Computed values

Calculations on the aqueous cleavage of the Si-H bond of Si(SiH3)3-H (a cluster model of silicon) by OH⁻ with N(CH3)4⁺ (explicit solvation by 3 extra waters, 1 molar etchant in preassociated form, associative channel) with r2SCAN-D4/SMD//B3LYP-D4 (remark: this method missed its lab check) yield a Gibbs energy of the reactant complex relative to the separated reactants (25 °C) of 27.4 kJ/mol, a Gibbs energy of the first transition state relative to the separated reactants (Si-O forms, 25 °C) of 52.5 kJ/mol, a Gibbs energy of the first intermediate relative to the separated reactants (adduct, 25 °C) of 33.8 kJ/mol, a Gibbs energy of the second intermediate relative to the separated reactants (with the bond broken and a new group on the center, 25 °C) of 68.0 kJ/mol, a Gibbs energy of the third transition state relative to the separated reactants (2 H transfers, 25 °C) of 62.3 kJ/mol and a Gibbs energy of the product complex relative to the separated reactants (25 °C) of -59.4 kJ/mol.

Calculations on Li<sub>Sn</sub> in rutile stannic oxide with HSE06 yield a zero phonon line (hole capture at charge -2) of 1.54 eV, a relaxation energy (hole capture at charge -2) of 0.86 eV, a mean phonon energy (hole capture at charge -2) of 37 meV, a lower bound on the Huang Rhys factor (hole capture at charge -2) of 23.3, a classical barrier to nonradiative capture (hole capture at charge -2) of 0.14 eV and an emission peak if radiative (hole capture at charge -2) of 0.68 eV.

With r2SCAN ΔSCF on r2SCAN+rVV10 geometries, we obtain for a surface Al atom (bonded to F and 2 O, and to F of the adsorbate; 1.0 Å below the adsorbate-free surface's top heavy atom) beside intact adsorbed WF6 on F/a-Al<sub>2</sub>O<sub>3</sub> at 7.2 F atoms nm⁻² (coverage = 0.90/nm2) (remark: its lab check passed, but had no case like this; one small patch, and a learned potential made the glass; the surface is metastable, as it has a lower form; a bond of the surface opens) a core-level Al 2p3/2 binding-energy shift (relative to the substrate's own line) of 0.11 eV, an initial-state part of the Al 2p3/2 shift (relative to the substrate's own line) of -0.50 eV and a final-state (screening) part of the Al 2p3/2 shift (relative to the substrate's own line) of 0.61 eV.

With RPBE//rev-vdW-DF2, we obtain for the reaction Al(acac)Cl* → AlCl* + acac* on Al/Co-terminated CoAl(110) (acac: acetylacetonate) (remark: this method puts whole depositions too far uphill; the program warned about an electronic state) a reaction energy (each species adsorbed separately) of 0.42 eV.

With r2SCAN+rVV10, we obtain for antipolar orthorhombic (Pbca) ZrO2 (clamped to the polar phase's (111) plane at +2% biaxial strain, in its own lowest orientation) an effective coordination number of Zr of 6.8, a mean bond length of Zr of 2.164 Å, an effective coordination number of O of 3.4 and a mean bond length of O of 2.163 Å.

With LAK on r2SCAN geometries, we obtain for an O atom (bonded to 1 In and 2 Ga; 1.80 Å from the defect) at interstitial H (charge +1; as a hydroxyl; nearest metals In at 2.6 Å, Ga at 2.6 Å, In at 2.6 Å, Ga at 2.6 Å and In at 2.9 Å) in amorphous In-Ga-Zn oxide (In:Ga:Zn = 2:1:1) (remark: such values missed their lab check; a learned potential made the glass; includes a lasting rearrangement of the glass) a quadrupole coupling C_Q of ¹⁷O of 4.10 MHz.

Calculations on O<sub>i</sub> in tantalum metal (Im-3m) with LAK + defect scattering theory yield a residual resistivity in the dilute limit of 5.14 μΩ cm per at.%.

With r2SCAN, we obtain for a Zn atom (bonded to 3 O; to 4 O without the defect; 1.92 Å from the defect) at an O vacancy (charge 0; the missing O was bonded to 4 Zn; nearest metals Zn at 1.6 Å, Zn at 1.7 Å, Zn at 1.7 Å, Zn at 1.9 Å and Zn at 3.7 Å) in amorphous Ga-Zn mixed oxide with a molar Ga-to-Zn ratio of 1:5 (remark: such values missed their lab check; a learned potential made the glass) a quadrupole coupling C_Q of ⁶⁷Zn of 20.6 MHz and a field-gradient asymmetry η of 0.35.